Within transition-state theory on RPBE//r2SCAN+rVV10, the reaction O-SiH2Me* + NH3 → O-SiHMe(NH2)* + H2 (co-reactant's ligand exchange; following O-H* + SiH3Me → O-SiH2Me* + H2; the grafted Si is bonded to one O of the surface) on α-cristobalite SiO2(101) slab with 4.9 single Si–OH groups per square nanometer of surface (computational cell spanning 1.63 nm^2) (remark: r2SCAN+rVV10 missed its lab check on barriers; a higher saddle may lie on the way) is found to have a log10 of the rate of crossing the barrier in s⁻¹ (from the gas at 1 Torr, per free site, 100 °C) of -13.9, a log10 of the rate of crossing the barrier in s⁻¹ (from the gas at 1 Torr, per free site, 200 °C) of -10.9, a log10 of the rate of crossing the barrier in s⁻¹ (from the gas at 1 Torr, per free site, 300 °C) of -9.0, a log10 of the rate of crossing the barrier in s⁻¹ (from the gas at 1 Torr, per free site, 400 °C) of -7.6, a log10 of the rate constant of crossing the barrier in s⁻¹ (from the adsorbed state, 100 °C) of -8.0 and a log10 of the rate constant of crossing the barrier in s⁻¹ (from the adsorbed state, 200 °C) of -4.1. The reaction H2O(g) + H* → OH* + H2(g) (exchange with a surface group; the molecule's H atom bonds to the surface group's H atom, and the rest of the molecule stays on the surface) at a surface In atom on H-covered (0001) surface of InN (0.75 ML H coverage, 1.30 nm² surface cell) was studied in transition-state theory on RPBE//r2SCAN+rVV10 (remark: not checked against measurements), where its log10 of the rate of crossing the barrier in s⁻¹ (from the gas at 1 Torr, per free site, 550 °C) equals 2.3, its log10 of the rate of crossing the barrier in s⁻¹ (from the gas at 1 Torr, per free site, 700 °C) equals 2.4, its log10 of the rate constant of crossing the barrier in s⁻¹ (from the adsorbed state, 400 °C) equals 8.7, its log10 of the rate constant of crossing the barrier in s⁻¹ (from the adsorbed state, 550 °C) equals 9.5 and its log10 of the rate constant of crossing the barrier in s⁻¹ (from the adsorbed state, 700 °C) equals 10.0. The etch step (*Ge)2(*GeH)GeBr + H2O(g) → (*Ge)2GeBr(OH) + *GeH2 (H2O breaking the Ge-Ge dimer bond) on (2×1) Ge(100) with one hydrogen atom chemisorbed on each atom of the surface dimers (lateral cell size: 1.28 nm²) was studied in transition-state theory on HSE06-D3(BJ)//r2SCAN+rVV10 (remark: r2SCAN+rVV10 missed its lab check on barriers), where its log10 of the rate of crossing the barrier in s⁻¹ (from the gas at 1 Torr, per free site, 25 °C) equals -17.1, its log10 of the rate of crossing the barrier in s⁻¹ (from the gas at 1 Torr, per free site, 250 °C) equals -8.7, its log10 of the rate of crossing the barrier in s⁻¹ (from the gas at 1 Torr, per free site, 600 °C) equals -4.2, its log10 of the rate constant of crossing the barrier in s⁻¹ (from the adsorbed state, 25 °C) equals -11.3 and its log10 of the rate constant of crossing the barrier in s⁻¹ (from the adsorbed state, 250 °C) equals -1.5. The reaction N-Ti(NH2)(NMe2)2* + NH3 → N-Ti(NH2)2(NMe2)* + HNMe2 (co-reactant's ligand exchange; following N-H* + Ti(NMe2)4 → N-Ti(NMe2)3* + HNMe2 and then N-Ti(NMe2)3* + NH3 → N-Ti(NH2)(NMe2)2* + HNMe2; the grafted Ti is bonded to one NH of the surface) on β-Si3N4(0001) with 6.0 NH2 and 6.0 NH per nm² (1.50 nm² cell) was studied in transition-state theory on r2SCAN+rVV10 (remark: this method missed its lab check on barriers), where its log10 of the rate of crossing the barrier in s⁻¹ (from the gas at 1 Torr, per free site, 100 °C) equals -4.7, its log10 of the rate of crossing the barrier in s⁻¹ (from the gas at 1 Torr, per free site, 200 °C) equals -3.2, its log10 of the rate of crossing the barrier in s⁻¹ (from the gas at 1 Torr, per free site, 300 °C) equals -2.1, its log10 of the rate of crossing the barrier in s⁻¹ (from the gas at 1 Torr, per free site, 400 °C) equals -1.4, its log10 of the rate constant of crossing the barrier in s⁻¹ (from the adsorbed state, 100 °C) equals 1.1 and its log10 of the rate constant of crossing the barrier in s⁻¹ (from the adsorbed state, 200 °C) equals 3.5. The etch step (*Si)SiF3 + Cl(g) → *Si• + SiClF3(g) (Cl• breaking the last Si-Si back bond; once the site has reacted with 2 F2) on Si(110) with every top Si atom bearing a single F (in-plane supercell area: 1.25 nm2) was studied in transition-state theory on r2SCAN+rVV10 (remark: this method missed its lab check on barriers; a barrierless path may exist; semilocal DFT tends to lower or remove radicals' barriers; without the halogen atom's spin-orbit coupling), where its log10 of the rate of crossing the barrier in s⁻¹ (from the gas at 1 Torr, per free site, 25 °C) equals 3.1, its log10 of the rate of crossing the barrier in s⁻¹ (from the gas at 1 Torr, per free site, 250 °C) equals 3.7 and its log10 of the rate of crossing the barrier in s⁻¹ (from the gas at 1 Torr, per free site, 600 °C) equals 4.1. The reaction Si2H6(g) → SiH3* + SiH3* (dissociative adsorption; SiH3 goes to the Ga atom and SiH3 to the As atom) at two bonded surface atoms (bare Ga and bare As) on clean (2×2)-reconstructed GaAs(111)A surface (1.66 nm² simulation cell) was studied in transition-state theory on RPBE//r2SCAN+rVV10 (remark: r2SCAN+rVV10 missed its lab check on barriers), where its log10 of the rate of crossing the barrier in s⁻¹ (from the gas at 1 Torr, per free site, 400 °C) equals -14.5, its log10 of the rate of crossing the barrier in s⁻¹ (from the gas at 1 Torr, per free site, 550 °C) equals -11.6 and its log10 of the rate of crossing the barrier in s⁻¹ (from the gas at 1 Torr, per free site, 700 °C) equals -9.5. The reaction OH* + H2S → SH* + H2O (surface group's replacement) on hydroxylated β-Ga2O3(010), with 5.8 terminal OH and 5.8 bridging OH per nm² (1.37 nm² cell) was studied in transition-state theory on ωB97M-V//r2SCAN+rVV10 (remark: not checked against measurements; the barrier may be largely the molecule's release from another site), where its log10 of the rate of crossing the barrier in s⁻¹ (from the gas at 1 Torr, per free site, 100 °C) equals 2.4, its log10 of the rate of crossing the barrier in s⁻¹ (from the gas at 1 Torr, per free site, 200 °C) equals 2.3, its log10 of the rate of crossing the barrier in s⁻¹ (from the gas at 1 Torr, per free site, 300 °C) equals 2.2, its log10 of the rate of crossing the barrier in s⁻¹ (from the gas at 1 Torr, per free site, 400 °C) equals 2.2, its log10 of the rate constant of crossing the barrier in s⁻¹ (from the adsorbed state, 100 °C) equals 7.1 and its log10 of the rate constant of crossing the barrier in s⁻¹ (from the adsorbed state, 200 °C) equals 8.3. Within transition-state theory on RPBE//r2SCAN+rVV10, the reaction O-AlCl2* + H2O → O-AlCl(OH)* + HCl (co-reactant's ligand exchange; following O-H* + AlCl3 → O-AlCl2* + HCl; the grafted Al is bonded to one O and one OH of the surface) on OH-terminated amorphous HfO2 (6.7 OH nm⁻²) (computational cell spanning 1.19 nm^2) (remark: r2SCAN+rVV10 missed its lab check on barriers; a lower path may exist; one patch of a glass that a learned potential made; the barrier may be largely the molecule's release from another site) is found to have a log10 of the rate of crossing the barrier in s⁻¹ (from the gas at 1 Torr, per free site, 100 °C) of -6.1, a log10 of the rate of crossing the barrier in s⁻¹ (from the gas at 1 Torr, per free site, 200 °C) of -4.3, a log10 of the rate of crossing the barrier in s⁻¹ (from the gas at 1 Torr, per free site, 300 °C) of -3.2 and a log10 of the rate of crossing the barrier in s⁻¹ (from the gas at 1 Torr, per free site, 400 °C) of -2.3.